DFT results

* amorphous In-Ga-Zn oxide (In:Ga:Zn = 2:3:1), Ga atom (bonded to 4 O at 1.82 to 1.91 Å), defect-free, quenched sample 2: r²SCAN (remark: such values missed their lab check; a learned potential made the glass) ⁷¹Ga quadrupolar coupling constant C_Q -18.6 MHz, quadrupolar asymmetry 0.21
* InGaZnO₄ in a low-density amorphous state at 4.75 g/cm³, Ga atom (neighbours O at 1.81, 1.82 and 1.92 Å; H at 1.65 Å; nearest metal In at 3.14 Å; 1.65 Å from the defect) at an O vacancy holding one H (charge +1; as H on metal; the missing O was bonded to 2 In and 1 Ga; nearest metals Ga at 1.7 Å, In at 2.0 Å, In at 2.4 Å, Ga at 3.3 Å and Zn at 3.8 Å): LAK on r2SCAN geometries (remark: such values missed their lab check; a learned potential made the glass) ⁷¹Ga quadrupolar coupling constant C_Q 22.1 MHz, quadrupolar asymmetry 0.48
* amorphous InGaZnO_x (In/Ga/Zn molar ratio 1/3/2), Ga atom (bonded to 4 O at 1.83 to 1.89 Å), pristine, quenched model 2: LAK on r2SCAN geometries (remark: such values missed their lab check; a learned potential made the glass) ⁷¹Ga quadrupolar coupling constant C_Q 15.7 MHz
* amorphous InGaZnO_x (In/Ga/Zn molar ratio 2/2/1), Ga atom (bonded to 4 O; 2.57 Å from the defect) at interstitial H (charge +1; as a hydroxyl; nearest metals Ga at 2.3 Å, Ga at 2.5 Å, Ga at 2.6 Å, In at 2.7 Å and In at 3.5 Å): r²SCAN (remark: such values missed their lab check; a learned potential made the glass; includes a lasting rearrangement of the glass) ⁷¹Ga quadrupolar coupling constant C_Q 18.0 MHz, quadrupolar asymmetry 0.34
* amorphous In-Ga-Zn oxide (In:Ga:Zn = 2:1:1), Ga atom (bonded to 4 O at 1.84 to 1.89 Å), defect-free, quenched sample 6: LAK on r2SCAN geometries (remark: such values missed their lab check; a learned potential made the glass) ⁷¹Ga quadrupolar coupling constant C_Q -12.0 MHz
* amorphous InGaZnO_x (In/Ga/Zn molar ratio 3/1/1), Ga atom (bonded to 5 O; 3.92 Å from the defect) at an O vacancy (charge 0; the missing O was bonded to 2 In and 1 Zn; nearest metals In at 1.7 Å, Zn at 1.8 Å, In at 1.9 Å, In at 3.3 Å and Zn at 3.3 Å): r²SCAN (remark: such values missed their lab check; a learned potential made the glass; it may ionize in a larger cell; includes a lasting rearrangement of the glass) ⁷¹Ga quadrupolar coupling constant C_Q 15.7 MHz, quadrupolar asymmetry 0.69
* amorphous InGaZnO_x (In/Ga/Zn molar ratio 1/1/2), Ga atom (bonded to 5 O; to 4 O without the defect; 2.51 Å from the defect) at interstitial H (charge -1; as a hydroxyl; nearest metals Ga at 2.5 Å, In at 2.7 Å, Ga at 2.8 Å, In at 3.0 Å and Zn at 3.1 Å): LAK on r2SCAN geometries (remark: such values missed their lab check; a learned potential made the glass; the structure isn't a minimum in HSE06; metals trap two of the electrons, and in HSE06 such forms are almost never as stable as charge +1; includes a lasting rearrangement of the glass) ⁷¹Ga quadrupolar coupling constant C_Q -25.8 MHz
* amorphous InGaZnO_x (In/Ga/Zn molar ratio 5/1/6), Ga atom (neighbours O at 1.83, 1.89 and 1.89 Å; H at 1.62 Å; nearest metal Zn at 3.13 Å; 1.62 Å from the defect) at an O vacancy holding one H (charge -1; as H on metal; the missing O was bonded to 1 In, 1 Ga and 1 Zn; nearest metals Ga at 1.8 Å, Zn at 2.1 Å, In at 2.7 Å, In at 3.0 Å and Zn at 3.0 Å): HSE06 on r2SCAN geometries (remark: such values missed their lab check; a learned potential made the glass; it may ionize in a larger cell; metals trap two of the electrons, and in HSE06 such forms are almost never as stable as charge +1; includes a lasting rearrangement of the glass; the sign means little, as η is near 1) ⁷¹Ga quadrupolar coupling constant C_Q -18.7 MHz, quadrupolar asymmetry 0.97
* amorphous InGaZnO_x (In/Ga/Zn molar ratio 4/1/1), Ga atom (bonded to 4 O; 3.94 Å from the defect) at an O vacancy holding one H (charge +1; as H on metal; the missing O was bonded to 1 In and 2 Ga; nearest metals Ga at 1.8 Å, In at 2.3 Å, Ga at 2.7 Å, In at 3.6 Å and In at 3.6 Å): HSE06 on r2SCAN geometries (remark: such values missed their lab check; a learned potential made the glass) ⁷¹Ga quadrupolar coupling constant C_Q 23.0 MHz
* Ga₂O₃ in the amorphous phase, Ga atom (bonded to 4 O at 1.79 to 1.88 Å), pristine, quenched model 1: LAK on r2SCAN geometries (remark: such values missed their lab check; a learned potential made the glass) ⁷¹Ga quadrupolar coupling constant C_Q -13.5 MHz
* amorphous InGaZnO_x (In/Ga/Zn molar ratio 10/1/1), Ga atom (bonded to 4 O; 3.61 Å from the defect) at an O vacancy holding one H (charge -1; as H on metal; the missing O was bonded to 3 In; nearest metals In at 2.1 Å, In at 2.1 Å, In at 3.1 Å, In at 3.6 Å and Ga at 3.7 Å): LAK on r2SCAN geometries (remark: such values missed their lab check; a learned potential made the glass; it may ionize in a larger cell; metals trap two of the electrons, and in HSE06 such forms are almost never as stable as charge +1; includes a lasting rearrangement of the glass) ⁷¹Ga quadrupolar coupling constant C_Q -16.2 MHz
* amorphous InGaZnO_x (In/Ga/Zn molar ratio 1/3/6), Ga atom (bonded to 4 O; 3.86 Å from the defect) at an O vacancy holding one H (charge +1; as H on metal; the missing O was bonded to 1 Ga and 3 Zn; nearest metals Ga at 1.7 Å, Zn at 2.1 Å, Zn at 2.4 Å, Zn at 2.8 Å and Zn at 3.3 Å): HSE06 on r2SCAN geometries (remark: such values missed their lab check; a learned potential made the glass) ⁷¹Ga quadrupolar coupling constant C_Q 16.5 MHz
* amorphous ternary oxide containing gallium and zinc in a mole ratio of 5 to 1, Ga atom (with a share of the trapped electrons; neighbours O at 1.97, 1.98, 1.99 and 2.05 Å; nearest metal Ga at 2.64 Å; 1.64 Å from the defect) at an O vacancy (charge 0; the missing O was bonded to 3 Ga; nearest metals Ga at 1.6 Å, Ga at 1.6 Å, Ga at 2.3 Å, Ga at 3.3 Å and Ga at 3.7 Å): HSE06 on r2SCAN geometries (remark: such values missed their lab check; a learned potential made the glass) ⁷¹Ga quadrupolar coupling constant C_Q 19.5 MHz, quadrupolar asymmetry 0.61
* amorphous InGaZnO_x (In/Ga/Zn molar ratio 1/2/1), Ga atom (bonded to 4 O; 2.63 Å from the defect) at interstitial H (charge -1; as a hydroxyl; nearest metals Ga at 2.3 Å, In at 2.5 Å, Ga at 2.6 Å, In at 2.8 Å and Ga at 2.9 Å): r²SCAN (remark: such values missed their lab check; a learned potential made the glass; it may ionize in a larger cell; metals trap two of the electrons, and in HSE06 such forms are almost never as stable as charge +1; includes a lasting rearrangement of the glass) ⁷¹Ga quadrupolar coupling constant C_Q -16.3 MHz, quadrupolar asymmetry 0.73
* amorphous InGaZnO_x (In/Ga/Zn molar ratio 1/4/1), Ga atom (neighbours O at 1.88, 1.92, 1.93, 1.95 and 1.97 Å; nearest metal Ga at 2.93 Å; 2.12 Å from the defect) at an O vacancy (charge +2; the missing O was bonded to 3 Ga; nearest metals Ga at 1.8 Å, Ga at 2.1 Å, Ga at 2.3 Å, In at 2.8 Å and Ga at 3.3 Å): r²SCAN (remark: such values missed their lab check; a learned potential made the glass; includes a lasting rearrangement of the glass) ⁷¹Ga quadrupolar coupling constant C_Q -14.6 MHz, quadrupolar asymmetry 0.74
* amorphous ternary oxide containing gallium and zinc in a mole ratio of 2 to 1, Ga atom (bonded to 4 O; 2.37 Å from the defect) at interstitial H (charge -1; as a hydroxyl; nearest metals Ga at 2.4 Å, Zn at 2.4 Å, Ga at 2.7 Å, Ga at 2.9 Å and Ga at 2.9 Å): LAK on r2SCAN geometries (remark: such values missed their lab check; a learned potential made the glass; metals trap two of the electrons, and in HSE06 such forms are almost never as stable as charge +1; includes a lasting rearrangement of the glass) ⁷¹Ga quadrupolar coupling constant C_Q 16.8 MHz
* amorphous ternary oxide containing indium and gallium in a mole ratio of 1 to 1, Ga atom (bonded to 4 O at 1.82 to 1.89 Å) (the lower in coupling of 2 such), pristine, quenched model 1: LAK on r2SCAN geometries (remark: such values missed their lab check; a learned potential made the glass) ⁷¹Ga quadrupolar coupling constant C_Q -13.7 MHz
* amorphous InGaZnO_x (In/Ga/Zn molar ratio 5/1/3), Ga atom (bonded to 4 O at 1.82 to 1.89 Å), pristine, quenched model 4: LAK on r2SCAN geometries (remark: such values missed their lab check; a learned potential made the glass) ⁷¹Ga quadrupolar coupling constant C_Q -16.2 MHz
* amorphous InGaZnO_x (In/Ga/Zn molar ratio 3/1/2), Ga atom (bonded to 4 O; 3.38 Å from the defect) at an O vacancy holding one H (charge -1; as H on metal; the missing O was bonded to 2 In, 1 Ga and 1 Zn; nearest metals Zn at 1.9 Å, Ga at 2.0 Å, In at 2.1 Å, In at 2.4 Å and Ga at 3.4 Å): LAK on r2SCAN geometries (remark: such values missed their lab check; a learned potential made the glass; it may ionize in a larger cell; metals trap two of the electrons, and in HSE06 such forms are almost never as stable as charge +1) ⁷¹Ga quadrupolar coupling constant C_Q 18.9 MHz
* amorphous InGaZnO_x (In/Ga/Zn molar ratio 1/1/4), Ga atom (bonded to 4 O; 3.06 Å from the defect) at an O vacancy holding one H (charge -1; as H on metal; the missing O was bonded to 1 In and 2 Zn; nearest metals Zn at 1.9 Å, Zn at 1.9 Å, In at 2.5 Å, Zn at 3.0 Å and Ga at 3.1 Å): LAK on r2SCAN geometries (remark: such values missed their lab check; a learned potential made the glass; metals trap two of the electrons, and in HSE06 such forms are almost never as stable as charge +1; includes a lasting rearrangement of the glass) ⁷¹Ga quadrupolar coupling constant C_Q 21.8 MHz
* amorphous ternary oxide containing gallium and zinc in a mole ratio of 1 to 2, Ga atom (bonded to 4 O at 1.80 to 1.91 Å), pristine, quenched model 2: r²SCAN (remark: such values missed their lab check; a learned potential made the glass) ⁷¹Ga quadrupolar coupling constant C_Q -18.9 MHz, quadrupolar asymmetry 0.83
* amorphous Ga-Zn oxide (Ga:Zn = 1:1), Ga atom (bonded to 4 O at 1.85 to 1.94 Å), defect-free, quenched sample 1: HSE06 on r2SCAN geometries (remark: such values missed their lab check; a learned potential made the glass) ⁷¹Ga quadrupolar coupling constant C_Q 21.1 MHz
* amorphous In-Ga oxide (In:Ga = 1:2), Ga atom (bonded to 4 O at 1.81 to 1.95 Å), defect-free, quenched sample 2: r2SCAN with semicore states (remark: such values missed their lab check; a learned potential made the glass) ⁷¹Ga quadrupolar coupling constant C_Q 23.5 MHz
* amorphous ternary oxide containing indium and gallium in a mole ratio of 3 to 1, Ga atom (bonded to 5 O; 2.39 Å from the defect) at interstitial H (charge +1; as a hydroxyl; nearest metals Ga at 2.4 Å, In at 2.5 Å, Ga at 2.5 Å, In at 2.6 Å and In at 3.3 Å): LAK on r2SCAN geometries (remark: such values missed their lab check; a learned potential made the glass) ⁷¹Ga quadrupolar coupling constant C_Q 15.6 MHz